DFT results

| Crystal | Space group | Case | observed | Functional | Remark | Result |
|---|---|---|---|---|---|---|
| Ga3Al2P2Bi3 | #160 | on the lattice of Ga3Al2P2Sb3 | - | HSE06 | - | calculated band-gap energy 0.00 eV |
| AuAgIn4 | #123 | - | - | optB86b-vdW | - | DOS within ~0.2 eV of EF 0.354 states/eV per atom |
| W2IrRh | #25 | - | - | LDA | - | V/N 14.3 Å3/atom |
| MgHgSeTe | #8 | on the lattice of MnHgSeTe | - | HSE06 | - | calculated band-gap energy 0.61 eV |
| AuAgIn2 | Pm | - | - | HSEsol | - | V/N 20.2 Å3/atom |
| Ru3CuSi2 | #123 | - | - | r2SCAN-L | - | DOS within ~0.2 eV of EF 0.777 states/eV per atom |
| Cu3Au-type ScIr3 | - | - | - | r2SCAN | without LO-TO splitting | highest optical phonon frequency at Γ 259 cm⁻¹ |
| TiCuAl6 | #65 | - | - | WC | - | DOS within ~0.2 eV of EF 0.679 states/eV per atom |
| In2SnS | R-3m | - | - | r2SCAN+SOC | - | V/N 25.3 Å3/atom |
| ordered Ta0.5Nb0.5 | #65 | - | - | r2SCAN | without LO-TO splitting | highest optical phonon frequency at Γ 169 cm⁻¹ |
| NaKHgTe | #216 | - | - | MS-B86bl | - | hole conductivity effective mass (directional harmonic mean) 0.535 mₑ |
| Na3Ca3P2Sb | #189 | - | - | AM05 | - | ΔEf -0.71 eV/atom |
| BaSbAs | #156 | - | - | optB88-vdW | - | V/N 33.4 Å3/atom |
| MgCu4S3Te2 | #160 | - | - | r2SCAN | - | DOS within ~0.2 eV of EF 0.735 states/eV per atom |
| Zr3PtNi2Zn3 | #189 | - | - | r2SCAN | - | DOS within ~0.2 eV of EF 0.661 states/eV per atom |
| Ru2Al3 | P-3m1 | - | - | AM05 | - | ΔEf -0.38 eV/atom |
| chalcostibite CuSbS2 | Pnma | +1.5% uniaxial strain along [100] | unstrained CuSbS2 (Pnma): band gap 1.5 eV | PBEsol | - | calculated band-gap energy 0.55 eV |
| K | Im-3m | -1% biaxial strain in the (001) plane | unstrained K (cubic, Im-3m): density 862 kg/m³ (298 K) | r2SCAN | - | D_calc 0.855 g/cm³; average distance from each atom to its closest neighbor 4.622 Å; distance from potassium to the closest atom in its first coordination shell 4.622 Å; maximum first-shell K–neighbour separation r_max 4.622 Å; (001) out-of-plane strain 1.441 % |
| W2InGaO8 | Imm2 | at 1.5 GPa | - | HSE06 | - | calculated band-gap energy 0.00 eV |
| Mn2SnSe4 | #65 | on the lattice of Mn2SnS4 | - | r2SCAN | - | magnetic moment 0.00 μ_B/atom |
| Sn4SSe2Te | #10 | - | - | SCAN+rVV10 | doubtful: it includes the strain energy of another functional's geometry | ΔEf -0.32 eV/atom |
| CuAu-ordered Ga0.5Al0.5As | #115 | - | - | PBEsol | without LO-TO splitting | highest optical phonon frequency at Γ 367 cm⁻¹ |
| Pt2Al | #36 | - | - | r2SCAN | - | D_calc 15.22 g/cm³; average distance from each atom to its closest neighbor 2.554 Å; unit-cell parameter a 2.808 Å; b-axis lattice constant 9.363 Å; c lattice constant 6.927 Å; average first-shell bond length around the Pt site 2.776 Å |
| In2Al5As5Bi2 | #160 | - | - | r2SCAN | - | min. optical phonon freq. at Γ (imag. as negative) 25.02 cm⁻¹; orientation-averaged phonon thermal conductivity at room temperature 11.67 W/m·K; 300 K lattice thermal conductivity (LTC) transverse to the c axis 14.11 W/m·K; c-axis lattice thermal conductivity at room temperature 6.798 W/m·K; average lattice thermal conductivity of the isotopically pure crystal at room temperature 11.68 W/m·K |